Simulation summary

According to r2SCAN, cobalt silicide (Co₅Si₃) [P6₃/mcm] has an ε″ (interband, 3 eV) of 11 and an ε″ (interband, 5 eV) of 7.7. According to r2SCAN, Zr3Fe2Co [Cmmm] has an ε″ (interband, 3 eV) of 19 and an ε″ (interband, 5 eV) of 12. At the r2SCAN level, ZrTiZnN [Cmcm] shows an ε″ (interband, 0.5 eV) of 57, an ε″ (interband, 0.75 eV) of 36, an ε″ (interband, 1 eV) of 27, an ε″ (interband, 1.25 eV) of 24, an ε″ (interband, 1.5 eV) of 22 and an ε″ (interband, 2 eV) of 24. According to r2SCAN, intermetallic Mg₅PdAu₄ [P4/mmm] has an ε″ (interband, 3 eV) of 3.8 and an ε″ (interband, 5 eV) of 2.6. At the r2SCAN level, intermetallic Hf₂Zn₃Al [Fmmm] shows an ε″ (interband, 3 eV) of 13 and an ε″ (interband, 5 eV) of 12. At the r2SCAN level, intermetallic MgMoPt₂ [P4/mmm] shows an ε″ (interband, 3 eV) of 18 and an ε″ (interband, 5 eV) of 11. According to r2SCAN, tantalum tungsten boride (Ta₂WB₂) [P4/mbm] has an ε″ (interband, 0.5 eV) of 56, an ε″ (interband, 0.75 eV) of 49, an ε″ (interband, 1 eV) of 42, an ε″ (interband, 1.25 eV) of 37, an ε″ (interband, 1.5 eV) of 32 and an ε″ (interband, 2 eV) of 25. According to r2SCAN, intermetallic MgNbNi₂ [Fm3̄m] has an ε″ (interband, 3 eV) of 22 and an ε″ (interband, 5 eV) of 4.5.